Computed values

According to r2SCAN+SOC, Na2Sb2STe2Se (P1) has a formation energy of -0.63 eV per atom. According to r2SCAN meta-GGA, IrPd3 (Pm-3m) has a formation energy of 0.15 eV per atom. According to PET-MAD-S 1.6 (machine-learned potential), LiYRhBi (F-43m) has a formation energy of -0.71 eV per atom. At the LAK level, SrAg2P4 (I4/mmm) (remark: doubtful: it includes the strain energy of another functional's geometry) shows a formation energy of -0.19 eV per atom.